{"compound": "FeZn6", "space_group": "Fm-3m", "system": "opposite spins on successive (111) layers", "method": "r²SCAN", "magnetization M [μ_B/atom]": 0.0}
{"compound": "MnGe4S5", "space_group": "I4", "system": "on the lattice of MnGe4Se5", "method": "GGA-PBEsol", "magnetization M [μ_B/atom]": 0.5}